Computed values

Calculations on CaScPd2 [P4/mmm] with DFT-r2SCAN yield an E_f of -0.81 eV atom⁻¹.
Calculations on Ca2LaZn [C2/m] with r2SCAN+rVV10 yield an area-averaged γ of the equilibrium crystal shape (ECS) of 0.737 J/m^2, a fraction of the Wulff shape covered by the predominant {hkl} family of 25 %, a flatness of the Wulff construction of 1.08, an elongation of the equilibrium crystal habit of 1.07, a sphericity of the Wulff shape of 0.94 and an E_f of a 5 nm nanoparticle of 0.106 eV atom⁻¹.
Calculations on Cu3HgTe2 [C2/m] with r2SCAN+rVV10 yield an E_f of -0.04 eV atom⁻¹.
Calculations on In17RhSe27 [P1] with r2SCAN+rVV10 yield a calculated density of 5.92 g/cm³, an energy above the lowest-energy combination of other phases of 11 meV atom⁻¹ and an atomisation energy per atom of 3.40 eV atom⁻¹.
With harmonic phonons (r2SCAN+U, with PBEsol+U's Born charges), we obtain for HfVO4 [P2/c] a lowest optical phonon frequency at Γ from r2SCAN+U (negative if imaginary) of 116 cm-1, a highest Γ-point phonon frequency without LO-TO splitting (r2SCAN+U) of 792 cm-1, a wavenumber of the softest cell-doubling mode from r²SCAN+U (negative when imaginary) of 82 cm-1, a r2SCAN+U most negative phonon frequency (0 if no imaginary modes) of 0 cm-1, an upper limit of the r²SCAN+U phonon spectrum of 861 cm-1 and a r²SCAN+U mean phonon frequency ⟨ω⟩ of 395 cm-1.
Calculations on RbCaSb [P4/nmm] with QSGW with the vertex yield a fundamental gap from vertex-corrected quasiparticle self-consistent GW of 2.83 eV and a minimum vertical gap Eg,dir at the vertex-corrected QSGW level of 2.96 eV.
Calculations on SrAl2SiO3N2 (111) [P212121] with DFT-r2SCAN (remark: may be polar) yield a γ_surf of 1.54 J/m^2.
With G0W0 with spin-orbit coupling, we obtain for MgZnSe2 [I-42d] a computed bandgap of 3.51 eV.
With DFT-r2SCAN, we obtain for the (101) surface of Ga24Ge5O46(CO2) [P2/m] a γ_surf of 1.04 J/m^2.
With DFT-HSE06, we obtain for NdSmS3 [Pnma] (remark: 4f levels left out) a computed bandgap of 1.51 eV.
Calculations on TbPdSn [P-62m] with DFT-r2SCAN yield a cell volume per atom of 21.7 Å³ per atom.
With r2SCAN+rVV10, we obtain for Cu2CdSnTe3Se [Cm] a compression modulus of 54 GPa.
With RPBE, we obtain for Bi2MgTe4 (0001) [R-3m] a H adsorption energy (RPBE) of 1.42 eV.
Calculations on RaIn2P2 [P63/mmc] with DFT-HSE06 yield an E_f of -0.62 eV atom⁻¹.
With DFT-r2SCAN, we obtain for CaNb2O4 [Pmma] a modulus of elasticity in shear of 106 GPa and a Young's modulus of 261 GPa.
Calculations on LaPb2Bi2 [Cmcm] with r2SCAN+rVV10 yield a modulus of elasticity in shear of 16 GPa and a Young's modulus of 43 GPa.
With DFT-r2SCAN, we obtain for Ir3Zn8 [C2/m] a computed bandgap of 0.00 eV.
Calculations on In7Sb24AsS48 [Cm] with r2SCAN+rVV10 yield an E_f of -0.31 eV atom⁻¹.
With DFT-HSE06, we obtain for SrGe7N10 [Pc] a computed bandgap of 3.78 eV.
Calculations on V6MoMn [P4/mmm] with DFT-r2SCAN yield an E_f of -0.06 eV atom⁻¹.
Calculations on Sr3MgGe2O8 [C2/c] with DFT-r2SCAN yield a compression modulus of 97 GPa.
Calculations on interstitial Fe in DyNbO4 [I41/a] with the study of a defect (r2SCAN, against HSE06's band edges) yield a ΔHf of the defect at EF = E_VBM + Eg/2 in its most favorable growth limit of 1.29 eV and a ΔEf of the interstitial (EF at mid-gap, μ of the pure element) of 1.29 eV.
Calculations on a neutral Ga monovacancy in Ga2Te5 [I4/m] (in the gallium-rich limit) with r2SCAN+rVV10 yield an E_f of 2.87 eV.
With DFT-HSE06, we obtain for MgV4O10 [P21/m] a computed bandgap of 2.10 eV.